First-principles data

| Compound | Case | Method | Remark | Minimum xenon ion kinetic energy to reach the recoil threshold for any stable defect [eV] | Electron beam energy threshold for any lasting displacement damage [keV] |
|---|---|---|---|---|---|
| Si3N4 | recoiling Si atom, β-Si3N4 structure, bonded to 4 N, 182-atom cell at 0 K, kicked about 3° off the line of one of its bonds, towards that neighbour, 3° from pointing at a bonded neighbour, 90° from the c axis, on a line that passes 0.1 Å from the N atom 1.7 Å ahead | r2SCAN molecular dynamics | not checked against measurements; from the kinematics of one head-on collision with a free atom | 37.2 | 226 |